Simulation summary

tetragonal Co3CuAg4 (space group P4/mmm) | mBEEF (remark: doubtful: it includes the strain energy of another functional's geometry) | formation energy: 0.3 eV per atom
CuSiP2 (space group I-42d) | r2SCAN | formation energy: -0.2 eV per atom
NiSbO2 (space group C2221), spins ferromagnetic | PBEsol | formation energy: -0.9 eV per atom
orthorhombic CaAu5Si2 (space group Immm) | LDA (remark: doubtful: it includes the strain energy of another functional's geometry) | formation energy: -0.4 eV per atom
orthorhombic KBiHf2O6 (space group Amm2) | r2SCAN | formation energy: -3.0 eV per atom
In5AlN4P2 (space group P3m1) | PBEsol | formation energy: -0.1 eV per atom
trigonal B4NP2Sb (space group P3m1) | AM05 (remark: doubtful: it includes the strain energy of another functional's geometry) | formation energy: 0.1 eV per atom
tetragonal CoPt5Zn4 (space group P4/mmm) | r2SCAN+rVV10 | formation energy: -0.5 eV per atom
cubic CdSb2 (space group Pa-3) | r2SCAN | formation energy: 0.1 eV per atom
monoclinic AlSeF (space group C2/m) | vdW-DF-cx | formation energy: -2.0 eV per atom
orthorhombic CaScIrPt (space group Amm2) | rVV10 (remark: doubtful: it includes the strain energy of another functional's geometry) | formation energy: -0.7 eV per atom
cubic CaPbSn2O6 (space group Fm-3m) | PBEsol | formation energy: -1.8 eV per atom
trigonal BaCuSO6 (space group P312) | PBEsol | formation energy: -1.3 eV per atom
tetragonal In4Ga2Sb3As3 (space group P-4m2) | PET-MAD-S 1.6 (machine-learned potential) | formation energy: -0.3 eV per atom
trigonal Zr3NbAl2C2 (space group P3m1) | r2SCAN | formation energy: -0.7 eV per atom
FeCo3N (space group Pm-3m) | HSE06 (remark: doubtful: it includes the strain energy of another functional's geometry) | formation energy: -0.1 eV per atom